formula  space group  system  functional  remark  result
rubidium chlorochromate  P2_1/c, No. 14  (001)-oriented surface, O-terminated, with O beneath  r²SCAN  -  theoretical energy gap at the surface 3.01 eV
DyPSe3S  P-1  Br on Se's site, site 2i at 0.43 0.26 0.38, in the growth that favours it most  r2SCAN+rVV10 with HSE06 band edges  -  formation energy (E_F = E_g/2) 1.11 eV
Bi2Pd3S2  I2_13, No. 199  (100)-oriented surface, PdS2-terminated, with 2 Pd beneath  r²SCAN  -  work function φ 5.40 eV
Rh3Mg2Sb2  R3m, No. 160  (01-12)-oriented surface, Rh-terminated, with 2 Sb beneath  r²SCAN  -  work function φ 4.63 eV
FeCa2N2  C2/m, No. 12  (001)-oriented surface, Ca-terminated, with N beneath  r²SCAN  -  specific surface energy 1.35 J/m^2
Cu2SiSeS2  Imm2, No. 44  (010)-oriented surface, Cu-terminated, with S beneath  r²SCAN  -  tensile surface stress τ averaged over in-plane directions -0.8 N/m
spinel Y2MgS4  Fd-3m  Al on Mg's site  HSE  further charges may be stable  E(+/0) - E_VBM 2.74 eV; E_CBM - E(+/0) 0.04 eV
pentahydroborite (CaB2O(OH)6·2H2O)  -  neutral H monovacancy (VH), site 2i at 0.4 0.42 0.45, H-rich  r2SCAN+rVV10  -  formation enthalpy 2.95 eV
Mn3PS8  R-3m, No. 166  -  HSE  -  theoretical single-layer band gap 0.27 eV
HgZn2Te3  Cc  interstitial Zn, in the growth that favours it most  r2SCAN+rVV10 with HSE06 band edges  further charges may be stable  formation energy (E_F = E_g/2) 2.02 eV
wurtz-kesterite SnCdAg2S4  -  S monovacancy (VS), site 2a at 0.37 0.15 1.0  r2SCAN+rVV10 with HSE06 band edges  further charges may be stable  E(2+/0) - E_VBM 0.22 eV; E_CBM - E(2+/0) 1.36 eV
Mg2B24C  P-4n2  (110) surface, ending in B over Mg, from the bulk band edges  r²SCAN  -  valence band maximum below the vacuum level 4.49 eV
platinum disulfide  R-3m, No. 166  Li interstitial (Li_i), in the growth that favours it most  r2SCAN+rVV10 with HSE06 band edges  -  formation energy E_f of the defect with charge +1 for a Fermi level at the top of the valence band -0.37 eV; formation energy E_f of the defect with charge 0 for a Fermi level at the top of the valence band 0.99 eV; formation energy E_f of the defect with charge -1 for a Fermi level at the top of the valence band 2.75 eV
BaZnP2O7  P-1  Zn on Ba's site, in the growth that favours it most  r2SCAN with HSE06 band edges  -  formation energy (E_F = E_g/2) 1.65 eV
AlHf2Ge3  Amm2, No. 38  (100)-oriented surface, terminated by a half-occupied layer of HfGe2, with HfAlGe beneath  r²SCAN  -  work function φ 4.37 eV
Sr3GeO5  P4/ncc, No. 130  C-on-O substitution (CO), site 16g at 0.08 0.66 0.4, in the growth that favours it most  r2SCAN with HSE06 band edges  -  formation energy (E_F = E_g/2) 3.49 eV
cuprite (cuprous oxide)  -  H-H pair (H_i–H_i)  r²SCAN  -  metastable E(0/-) - E_VBM 0.75 eV
Zn5Se4S  R3m  Zn vacancy, site 3a at 0 0 0.2, in the growth that favours it most  r2SCAN with HSE06 band edges  further charges may be stable  formation energy E_f of the defect with charge +4 for a Fermi level at the top of the valence band 2.57 eV; formation energy E_f of the defect with charge +3 for a Fermi level at the top of the valence band 1.93 eV; formation energy E_f of the defect with charge +2 for a Fermi level at the top of the valence band 1.82 eV; formation energy E_f of the defect with charge 0 for a Fermi level at the top of the valence band 2.22 eV; formation energy E_f of the defect with charge -1 for a Fermi level at the top of the valence band 2.31 eV; formation energy E_f of the defect with charge -2 for a Fermi level at the top of the valence band 3.41 eV
InGaZnO4  -  B migration by the interstitial mechanism, ordered crystalline, charge +3  RPA+ on HSE06's orbitals  this method missed its lab check  energy barrier to migration along [0 1 0] 1.35 eV
Bi1.917V0.083Te3  R-3m, No. 166  configurationally random alloy  HSE  -  theoretical VBM–CBM gap 0.91 eV
Nb6O  C2/m, No. 12  (110)-oriented surface, terminated by a half-occupied layer of O, with Nb beneath  r²SCAN  -  outward shift δz of outer O atoms with respect to mid-slab -0.15 Å
A15 AuV3  -  (111)-oriented surface, terminated by 3 V, with Au beneath  r²SCAN  -  work function φ 3.89 eV
InLaSrO4  Pca2_1, No. 29  Y-on-Sr substitution (YSr), in the growth that favours it most  r2SCAN with HSE06 band edges  -  formation energy (E_F = E_g/2) -0.11 eV
ordered AgAlTe0.5S1.5  C2, No. 5  (001)-oriented surface, Ag-terminated, with Te beneath, from the bulk band edges  r²SCAN  -  valence band maximum below the vacuum level 5.81 eV